Computed values

| Compound | Symmetry | Theory | Remark | Result |
|---|---|---|---|---|
| Cs$_3$DyEr$_2$Se$_6$ | C2/m | r2SCAN+rVV10 | 4f levels left out | theoretical smallest direct gap 2.54 eV |
| NbRhIr$_4$ | Cmmm | r2SCAN | - | worst-axis ρ$_{0λ}$ 14.8 ×10⁻¹⁶ Ω m² |